First-principles data

1. Os2TaTi [No. 65]: DFT (PBE) formation energy -0.49 eV atom⁻¹